First-principles data

Q: What does r2SCAN on r2SCAN+rVV10 geometries give for the reaction Si-CH3 + H2O → Si-OH + CH4 of one molecule with one Si-CH3 bond in organosilicate glass (SiCOH) with one methyl group to each Si (modelled as Si22C22O33H66) (lowest found in a search over such bonds) (remark: barely checked against measurements; the glass is a bond-switching model; probably about 0.2 eV too low, to judge by coupled cluster on molecules)?
A: The saddle-point energy (isolated molecule + pristine glass taken as zero) is 1.64 eV.

Q: What does optB88-vdW//r2SCAN+rVV10 give for the reaction O-H* + Ru(EtCp)2 → O-Ru(EtCp)* + EtCpH (Ru(EtCp)2 = bis(ethylcyclopentadienyl)ruthenium) at a full inhibitor layer of butylphosphonic acid (bound by BuPO3H2 + OH* → PC4H10O3* + H2O; 1.4 per nm²) on amorphous WO3 with 4.1 OH per nm² (a model of tungsten's native oxide) (1.46 nm² cell) (remark: not checked against measurements; from a constrained structure, not a true saddle; one patch of a glass that a learned potential made)?
A: The transition-state level, with the zero of energy at the separated reactants is -0.15 eV and the change in transition-state energy due to the inhibitor (inhibited − uninhibited, most favorable site on each) is 0.23 eV.

Q: What does rev-vdW-DF2 on r2SCAN+rVV10 geometries give for the reaction Si-O + H2 → Si-H + H-O of one molecule with one Si-O bond in hydrogen-free silicon oxycarbide glass with 9 atomic percent carbon (simulated as Si42C10O64) (averaged over 3 representative bonds) (remark: barely checked against measurements; the glass is a bond-switching model; probably about 0.2 eV too low, to judge by coupled cluster on molecules; at some sites the attacked bond doesn't fully break)?
A: The saddle-point energy (isolated molecule + pristine glass taken as zero) is 2.45 eV and the activation energy relative to the molecule's lowest-energy state next to the bond is 2.33 eV.

Q: What does r2SCAN+rVV10 give for the reaction [C5H9O2]* + HfCp(NMe2)3 → NMe2* + [C5H9O2]Hf(C5H5)(NMe2)2* (HfCp(NMe2)3 = (cyclopentadienyl)tris(dimethylamido)hafnium) at a full inhibitor layer of pivalic acid (bound by tBuCOOH → C5H9O2* + ½ H2; 3.8 per nm²), less one molecule per cell, on bare Ru(0001) surface (simulation cell cross-section 1.57 nm²) (remark: not checked against measurements; from a constrained structure, not a true saddle)?
A: The transition-state level, with the zero of energy at the separated reactants is 1.61 eV and the activation barrier from the adsorbed state is 2.36 eV.

Q: What does ωB97M-V//r2SCAN+rVV10 give for the reaction Ru(tmm)(CO)3 → Ru(tmm)(CO)2* + CO (Ru(tmm)(CO)3 = tricarbonyl(trimethylenemethane)ruthenium) at a full inhibitor layer of methanesulfonic acid (bound by MeSO3H + OH* → CH3SO3* + H2O; 3.4 per nm²) on a-SiO2 (4.1 OH/nm²) (simulation cell cross-section 1.45 nm²) (remark: not checked against measurements; from a constrained structure, not a true saddle; one patch of a glass that a learned potential made; the constraint may raise the top; the slab has a lower form)?
A: The transition-state level, with the zero of energy at the separated reactants is 2.39 eV, the activation barrier from the adsorbed state is 3.12 eV and the change in transition-state energy due to the inhibitor (inhibited − uninhibited, most favorable site on each) is 1.56 eV.

Q: What does r2SCAN on r2SCAN+rVV10 geometries give for the reaction Si-O + H2O → Si-OH + H-O of one molecule with one Si-O bond in amorphous Al2SiO5 (lowest found in a search over such bonds) (remark: barely checked against measurements; a learned potential made the glass; probably about 0.2 eV too low, to judge by coupled cluster on molecules; the search is unsure in glasses with a metal; the attacked bond doesn't fully break)?
A: The saddle-point energy (isolated molecule + pristine glass taken as zero) is -0.21 eV.

Task: estimate the r2SCAN on r2SCAN+rVV10 geometries result for the reaction Si-CH3 + NH3 → Si-NH2 + CH4 of one molecule with one Si-CH3 bond in organosilicate glass (SiCOH) with CH3/Si = 1/3 (Si30C10O55H30 model) (averaged over 3 representative bonds) (remark: barely checked against measurements; the glass is a bond-switching model; probably about 0.2 eV too low, to judge by coupled cluster on molecules).
Answer: saddle-point energy (isolated molecule + pristine glass taken as zero) 2.31 eV and activation energy relative to the molecule's lowest-energy state next to the bond 2.48 eV

Task: estimate the optB88-vdW//r2SCAN+rVV10 result for the reaction [C6H6N]* + TiCl4 → Cl* + [C6H6N]TiCl3 at a full inhibitor layer of aniline (bound by aniline + OH* → C6H6N* + H2O; 2.7 per nm²) on a-TiO2 (4.1 OH/nm²) (simulation cell cross-section 1.46 nm²) (remark: not checked against measurements; a lower path may exist; from a constrained structure, not a true saddle; one patch of a glass that a learned potential made; the products lie above the transition state; the top may be a constrained point on the way into the layer).
Answer: transition-state level, with the zero of energy at the separated reactants -0.76 eV